GaAs0.8125Sb0.1875/Zn0.5625Cd0.4375S heterojunction, pseudomorphic on Ge(110) by HSE06 + SOC (remark: this method failed a lab check: barrier for electrons) => conduction band offset ΔEc (positive if lower in GaAs0.8125Sb0.1875) -0.292 eV
Ge/Si0.21875Ge0.6875Sn0.09375 heterojunction, pseudomorphic on Ge(001) by HSE06 + SOC => conduction band offset ΔEc (positive if lower in Ge) 0.042 eV, valence band offset ΔEv (positive if lower in Si0.21875Ge0.6875Sn0.09375) -0.004 eV, calculated band gap Eg of Ge 0.716 eV, calculated band gap Eg of Si0.21875Ge0.6875Sn0.09375 0.753 eV
LaAlO3/NaTaO3 heterojunction, pseudomorphic on NaTaO3(001) by a dielectric-dependent hybrid + SOC (remark: this method failed a lab check: barrier for electrons) => conduction band offset ΔEc (positive if lower in LaAlO3) -1.320 eV
β-AlGaO3/β-Al1.25Ga0.75O3 on β-Al0.5Ga1.5O3(010) by a dielectric-dependent hybrid + SOC => conduction band offset ΔEc (positive if lower in β-AlGaO3) 0.198 eV, calculated band gap Eg of β-AlGaO3 6.261 eV, calculated band gap Eg of β-Al1.25Ga0.75O3 6.528 eV
In0.5Ga0.5Sb/GaSb on GaSb(001) by HSE06 + SOC => conduction band offset ΔEc (positive if lower in In0.5Ga0.5Sb) 0.104 eV, valence band offset ΔEv (positive if lower in GaSb) 0.158 eV, calculated band gap Eg of In0.5Ga0.5Sb 0.328 eV, calculated band gap Eg of GaSb 0.589 eV
CdS0.6875Te0.3125/CdS0.25Se0.75 heterojunction, pseudomorphic on GaSb(001) by HSE06 + SOC => conduction band offset ΔEc (positive if lower in CdS0.6875Te0.3125) -0.147 eV, valence band offset ΔEv (positive if lower in CdS0.25Se0.75) 0.331 eV, calculated band gap Eg of CdS0.6875Te0.3125 1.298 eV, calculated band gap Eg of CdS0.25Se0.75 1.483 eV
InAs0.625Sb0.375/In0.625Al0.375As0.3125Sb0.6875 heterojunction, pseudomorphic on GaSb(001) by HSE06 + SOC (remark: a layer has next to no gap) => conduction band offset ΔEc (positive if lower in InAs0.625Sb0.375) 0.667 eV, valence band offset ΔEv (positive if lower in In0.625Al0.375As0.3125Sb0.6875) 0.005 eV, calculated band gap Eg of InAs0.625Sb0.375 0.022 eV, calculated band gap Eg of In0.625Al0.375As0.3125Sb0.6875 0.694 eV
Al0.625Ga0.375Sb/In0.875Al0.125As on InAs(001) by HSE06 + SOC => conduction band offset ΔEc (positive if lower in Al0.625Ga0.375Sb) -1.220 eV, valence band offset ΔEv (positive if lower in In0.875Al0.125As) 0.425 eV, calculated band gap Eg of Al0.625Ga0.375Sb 1.282 eV, calculated band gap Eg of In0.875Al0.125As 0.487 eV
AlAs/Al0.875Ga0.125P heterojunction, pseudomorphic on AlAs0.3125P0.6875(001) by HSE06 + SOC => conduction band offset ΔEc (positive if lower in AlAs) -0.171 eV, valence band offset ΔEv (positive if lower in Al0.875Ga0.125P) 0.512 eV, calculated band gap Eg of AlAs 1.774 eV, calculated band gap Eg of Al0.875Ga0.125P 2.115 eV
GaAs0.625Sb0.375/In0.5625Al0.4375As heterojunction, pseudomorphic on InP(001) by HSE06 + SOC => conduction band offset ΔEc (positive if lower in GaAs0.625Sb0.375) 0.056 eV, valence band offset ΔEv (positive if lower in In0.5625Al0.4375As) 0.601 eV, calculated band gap Eg of GaAs0.625Sb0.375 0.637 eV, calculated band gap Eg of In0.5625Al0.4375As 1.293 eV
Si0.875Sn0.125/Ge heterojunction, pseudomorphic on Si0.5Ge0.5(110) by HSE06 + SOC => conduction band offset ΔEc (positive if lower in Si0.875Sn0.125) 0.326 eV, valence band offset ΔEv (positive if lower in Ge) -0.549 eV, calculated band gap Eg of Si0.875Sn0.125 0.771 eV, calculated band gap Eg of Ge 0.548 eV
BiScO3/SrHfO3 heterojunction, pseudomorphic on PbZr0.5Sn0.5O3(001) by a dielectric-dependent hybrid + SOC (remark: this method failed a lab check: barrier for electrons) => conduction band offset ΔEc (positive if lower in BiScO3) 1.905 eV
KTa0.5Nb0.5O3/Sr0.5Ca0.5SnO3 heterojunction, pseudomorphic on SrTiO3(001) by a dielectric-dependent hybrid + SOC (remark: this method failed a lab check: barrier for electrons) => conduction band offset ΔEc (positive if lower in KTa0.5Nb0.5O3) 1.107 eV
InAs/AlP0.0625Sb0.9375 heterojunction, pseudomorphic on InAs(110) by HSE06 + SOC => conduction band offset ΔEc (positive if lower in InAs) 1.323 eV, valence band offset ΔEv (positive if lower in AlP0.0625Sb0.9375) -0.199 eV, calculated band gap Eg of InAs 0.300 eV, calculated band gap Eg of AlP0.0625Sb0.9375 1.424 eV
Zn0.0625Mg0.9375S/ZnSe on ZnSe(001) by HSE06 + SOC => conduction band offset ΔEc (positive if lower in Zn0.0625Mg0.9375S) -0.505 eV, valence band offset ΔEv (positive if lower in ZnSe) -1.557 eV, calculated band gap Eg of Zn0.0625Mg0.9375S 4.385 eV, calculated band gap Eg of ZnSe 2.323 eV
Hg0.5625Mg0.4375Se/ZnTe heterojunction, pseudomorphic on ZnTe(001) by HSE06 + SOC => conduction band offset ΔEc (positive if lower in Hg0.5625Mg0.4375Se) 1.552 eV, valence band offset ΔEv (positive if lower in ZnTe) -0.712 eV, calculated band gap Eg of Hg0.5625Mg0.4375Se 1.149 eV, calculated band gap Eg of ZnTe 1.989 eV
ZnS0.625Te0.375/In0.0625Al0.125Ga0.8125As heterojunction, pseudomorphic on Ge(110) by HSE06 + SOC (remark: this method failed a lab check: barrier for electrons) => conduction band offset ΔEc (positive if lower in ZnS0.625Te0.375) -0.066 eV
β-Al0.5Ga1.5O3/β-Al0.25In0.25Ga1.5O3 heterojunction, pseudomorphic on β-Ga2O3(−201) by a dielectric-dependent hybrid + SOC => conduction band offset ΔEc (positive if lower in β-Al0.5Ga1.5O3) -0.257 eV, calculated band gap Eg of β-Al0.5Ga1.5O3 5.409 eV, calculated band gap Eg of β-Al0.25In0.25Ga1.5O3 5.051 eV
SrHfO3/BaTiO3 on SrHfO3(001) by a dielectric-dependent hybrid + SOC (remark: this method failed a lab check: barrier for electrons) => conduction band offset ΔEc (positive if lower in SrHfO3) -2.471 eV
In0.125Ga0.875Sb/In0.25Ga0.75Sb heterojunction, pseudomorphic on In0.25Ga0.75Sb(001) by HSE06 + SOC => conduction band offset ΔEc (positive if lower in In0.125Ga0.875Sb) -0.007 eV, valence band offset ΔEv (positive if lower in In0.25Ga0.75Sb) 0.022 eV, calculated band gap Eg of In0.125Ga0.875Sb 0.305 eV, calculated band gap Eg of In0.25Ga0.75Sb 0.320 eV
In0.75Al0.25As0.375Sb0.625/GaSb heterojunction, pseudomorphic on GaSb(001) by HSE06 + SOC => conduction band offset ΔEc (positive if lower in In0.75Al0.25As0.375Sb0.625) 0.254 eV, valence band offset ΔEv (positive if lower in GaSb) -0.149 eV, calculated band gap Eg of In0.75Al0.25As0.375Sb0.625 0.485 eV, calculated band gap Eg of GaSb 0.589 eV
NaTaO3/NaTa0.5Nb0.5O3 heterojunction, pseudomorphic on SrTiO3(001) by a dielectric-dependent hybrid + SOC (remark: this method failed a lab check: barrier for electrons) => conduction band offset ΔEc (positive if lower in NaTaO3) -0.421 eV
Hg0.625Mg0.375S0.8125Se0.1875/Zn0.625Cd0.375S0.5Te0.5 heterojunction, pseudomorphic on InP(001) by HSE06 + SOC => conduction band offset ΔEc (positive if lower in Hg0.625Mg0.375S0.8125Se0.1875) 0.941 eV, valence band offset ΔEv (positive if lower in Zn0.625Cd0.375S0.5Te0.5) -0.618 eV, calculated band gap Eg of Hg0.625Mg0.375S0.8125Se0.1875 1.420 eV, calculated band gap Eg of Zn0.625Cd0.375S0.5Te0.5 1.742 eV
Zn0.875Cd0.125S0.5625Te0.4375/Hg0.375Zn0.625S0.4375Se0.5625 heterojunction, pseudomorphic on Cd0.5625Mg0.4375S(001) by HSE06 + SOC => conduction band offset ΔEc (positive if lower in Zn0.875Cd0.125S0.5625Te0.4375) -0.996 eV, valence band offset ΔEv (positive if lower in Hg0.375Zn0.625S0.4375Se0.5625) 0.366 eV, calculated band gap Eg of Zn0.875Cd0.125S0.5625Te0.4375 2.027 eV, calculated band gap Eg of Hg0.375Zn0.625S0.4375Se0.5625 1.397 eV
BiScO3/BaGeO3 heterojunction, pseudomorphic on BiScO3(001) by a dielectric-dependent hybrid + SOC (remark: this method failed a lab check: barrier for electrons) => conduction band offset ΔEc (positive if lower in BiScO3) -2.346 eV
Al0.5625Ga0.4375Sb/InAs on GaSb(001) by HSE06 + SOC => conduction band offset ΔEc (positive if lower in Al0.5625Ga0.4375Sb) -1.330 eV, valence band offset ΔEv (positive if lower in InAs) 0.360 eV, calculated band gap Eg of Al0.5625Ga0.4375Sb 1.232 eV, calculated band gap Eg of InAs 0.263 eV
MgS/GaAs heterojunction, pseudomorphic on GaAs(110) by HSE06 + SOC (remark: this method failed a lab check: barrier for electrons) => conduction band offset ΔEc (positive if lower in MgS) -0.532 eV
GaAs0.9375P0.0625/Cd0.5625Mg0.4375S heterojunction, pseudomorphic on Ge(110) by HSE06 + SOC (remark: this method failed a lab check: barrier for electrons) => conduction band offset ΔEc (positive if lower in GaAs0.9375P0.0625) -0.204 eV
GaP/Al0.3125Ga0.6875As0.5P0.5 heterojunction, pseudomorphic on GaP(001) by HSE06 + SOC => conduction band offset ΔEc (positive if lower in GaP) -0.173 eV, valence band offset ΔEv (positive if lower in Al0.3125Ga0.6875As0.5P0.5) -0.209 eV, calculated band gap Eg of GaP 2.218 eV, calculated band gap Eg of Al0.3125Ga0.6875As0.5P0.5 1.837 eV
In0.5Al0.5As0.4375Sb0.5625/GaSb heterojunction, pseudomorphic on AlP0.125Sb0.875(001) by HSE06 + SOC => conduction band offset ΔEc (positive if lower in In0.5Al0.5As0.4375Sb0.5625) 0.040 eV, valence band offset ΔEv (positive if lower in GaSb) -0.439 eV, calculated band gap Eg of In0.5Al0.5As0.4375Sb0.5625 1.010 eV, calculated band gap Eg of GaSb 0.612 eV
In0.6875Al0.3125As/ZnTe on InAs(110) by HSE06 + SOC (remark: this method failed a lab check: barrier for electrons) => conduction band offset ΔEc (positive if lower in In0.6875Al0.3125As) 1.273 eV
SrZr0.75Hf0.25O3/BaZrO3 heterojunction, pseudomorphic on SrZr0.75Hf0.25O3(001) by a dielectric-dependent hybrid + SOC (remark: this method failed a lab check: barrier for electrons) => conduction band offset ΔEc (positive if lower in SrZr0.75Hf0.25O3) -0.618 eV